Calculated properties

Within ωB97M-V without VV10//ωB97X-D3(BJ), gaseous TeO2F2 (name: difluorodioxotellurium) is found to have a dipole moment of 0.41 D.

the O–Fe pair (neutral atoms, isolated) (lowest state identified, negative values mean the iron end is negative) was studied in scalar-relativistic r²SCAN, where its dipole moment (0.125 Å apart) equals -1.80 D, its dipole moment (0.15 Å apart) equals -0.95 D, its dipole moment (0.2 Å apart) equals 0.61 D, its dipole moment (0.25 Å apart) equals 0.81 D, its dipole moment (0.3 Å apart) equals 0.43 D and its dipole moment (0.35 Å apart) equals -0.19 D.

gaseous PMe2(vinyl) was studied in PBE0-D3(BJ), where its dipole moment equals 1.24 D, its HOMO energy equals -6.28 eV, its calculated HOMO-LUMO gap equals 5.94 eV, its zero-point energy equals 310.5 kJ/mol, its standard entropy at 298 K equals 348 J/(mol K) and its harmonic wavenumber of the strongest infrared band equals 955 cm-1.

Within PBE0-D3(BJ), gaseous AgCl(NH3) is found to have a dipole moment of 9.54 D, a HOMO energy of -6.81 eV, a calculated HOMO-LUMO gap of 5.35 eV, a zero-point energy of 103.6 kJ/mol, a standard entropy at 298 K of 303 J/(mol K) and a harmonic wavenumber of the strongest infrared band of 1198 cm-1.

an isolated pair of neutral Br and Te atoms (lowest electronic state found, positive if the Te end is positive) was studied in scalar-relativistic r²SCAN, where its dipole moment (0.3 Å apart) equals -3.58 D, its dipole moment (0.35 Å apart) equals -2.41 D, its dipole moment (0.4 Å apart) equals -1.74 D, its dipole moment (0.45 Å apart) equals -3.04 D, its dipole moment (0.5 Å apart) equals -1.24 D and its dipole moment (0.6 Å apart) equals -0.90 D.

Within scalar-relativistic r²SCAN, the Zr–Cs pair (neutral atoms, isolated) (lowest state identified, negative values mean the cesium end is negative) is found to have a dipole moment (2.4 Å apart) of 4.58 D, a dipole moment (2.6 Å apart) of 5.76 D, a dipole moment (2.8 Å apart) of 5.66 D and a dipole moment (3 Å apart) of 7.57 D.

gaseous GaH2I (name: dihydridoiodogallium) was studied in ωB97M-V without VV10//ωB97X-D3(BJ), where its dipole moment equals 1.60 D.

gaseous HfCp(NH2)3 was studied in PBE0-D3(BJ), where its dipole moment equals 0.14 D, its HOMO energy equals -6.58 eV, its calculated HOMO-LUMO gap equals 6.26 eV, its zero-point energy equals 416.9 kJ/mol, its standard entropy at 298 K equals 448 J/(mol K) and its harmonic wavenumber of the strongest infrared band equals 598 cm-1.

gaseous MoO(OiPr)4 was studied in PBE0-D3(BJ), where its dipole moment equals 3.33 D, its HOMO energy equals -7.74 eV, its calculated HOMO-LUMO gap equals 5.18 eV, its zero-point energy equals 1041.2 kJ/mol, its standard entropy at 298 K equals 686 J/(mol K) and its harmonic wavenumber of the strongest infrared band equals 1010 cm-1.

Within PBE0-D3(BJ), gaseous AlH2(OMe) is found to have a dipole moment of 0.88 D, a HOMO energy of -8.11 eV, a calculated HOMO-LUMO gap of 7.05 eV, a zero-point energy of 144.9 kJ/mol, a standard entropy at 298 K of 295 J/(mol K) and a harmonic wavenumber of the strongest infrared band of 785 cm-1.

the Ne–Sr pair (neutral atoms, isolated) (lowest state identified, negative values mean the strontium end is negative) was studied in scalar-relativistic r²SCAN, where its dipole moment (3 Å apart) equals -1.25 D, its dipole moment (3.25 Å apart) equals -0.96 D and its dipole moment (3.5 Å apart) equals -0.70 D.

gaseous CF3I (name: trifluoroiodomethane) was studied in ωB97M-V without VV10//ωB97X-D3(BJ), where its dipole moment equals 0.98 D.

Within ωB97M-V without VV10//ωB97X-D3(BJ), gaseous MoCl5(NMe3) (name: pentachloro(trimethylamine)molybdenum) is found to have a dipole moment of 5.36 D.

Within scalar-relativistic r²SCAN, the Ag–Ir pair (neutral atoms, isolated) (lowest state identified, negative values mean the iridium end is negative) is found to have a dipole moment (0.9 Å apart) of -0.04 D, a dipole moment (1 Å apart) of 0.73 D, a dipole moment (1.1 Å apart) of 1.86 D, a dipole moment (1.2 Å apart) of 2.59 D, a dipole moment (1.3 Å apart) of 1.59 D and a dipole moment (1.4 Å apart) of 0.86 D.

Within ωB97M-V without VV10//ωB97X-D3(BJ), gaseous Hf(OMe)4(CO) (name: carbonyltetramethoxohafnium) is found to have a dipole moment of 1.05 D.

gaseous CuCp(vtms) (vtms: vinyltrimethylsilane) was studied in PBE0-D3(BJ), where its dipole moment equals 2.00 D, its HOMO energy equals -5.81 eV, its calculated HOMO-LUMO gap equals 4.96 eV, its zero-point energy equals 625.8 kJ/mol, its standard entropy at 298 K equals 527 J/(mol K) and its harmonic wavenumber of the strongest infrared band equals 869 cm-1.

Within ωB97M-V without VV10//ωB97X-D3(BJ), gaseous As(CF3)2 (name: bis(trifluoromethyl)arsenic) is found to have a dipole moment of 1.93 D.

an isolated pair of neutral K and Br atoms (lowest electronic state found, positive if the Br end is positive) was studied in scalar-relativistic r²SCAN, where its dipole moment (1.8 Å apart) equals -4.90 D, its dipole moment (2 Å apart) equals -6.29 D, its dipole moment (2.2 Å apart) equals -7.38 D and its dipole moment (2.4 Å apart) equals -8.37 D.

Within PBE0-D3(BJ), gaseous GeMe3(SiH3) is found to have a dipole moment of 1.04 D, a HOMO energy of -7.46 eV, a calculated HOMO-LUMO gap of 7.15 eV, a zero-point energy of 353.1 kJ/mol, a standard entropy at 298 K of 408 J/(mol K) and a harmonic wavenumber of the strongest infrared band of 830 cm-1.

Within PBE0-D3(BJ), gaseous GeH3(iBu) is found to have a dipole moment of 0.88 D, a HOMO energy of -8.20 eV, a calculated HOMO-LUMO gap of 8.00 eV, a zero-point energy of 380.7 kJ/mol, a standard entropy at 298 K of 371 J/(mol K) and a harmonic wavenumber of the strongest infrared band of 2134 cm-1.

gaseous SiCl2(N(SiH3)2)(CH2CH2CH3) was studied in ωB97X-D3(BJ), where its dipole moment equals 2.16 D.

gaseous Ru(EtCp)2 (name: bis(ethylcyclopentadienyl)ruthenium) was studied in ωB97M-V without VV10//ωB97X-D3(BJ), where its dipole moment equals 0.47 D and its mean static electronic polarizability equals 26.4 Å³.

Within scalar-relativistic r²SCAN, the Be–Nb pair (neutral atoms, isolated) (lowest state identified, negative values mean the niobium end is negative) is found to have a dipole moment (0.35 Å apart) of 0.55 D, a dipole moment (0.4 Å apart) of 0.56 D, a dipole moment (0.45 Å apart) of 1.61 D, a dipole moment (0.5 Å apart) of 1.95 D, a dipole moment (0.6 Å apart) of 2.65 D and a dipole moment (0.7 Å apart) of 3.21 D.

Within ωB97X-D3(BJ), gaseous MoO2(CH3CH(CH3)O)Cl is found to have a dipole moment of 4.16 D.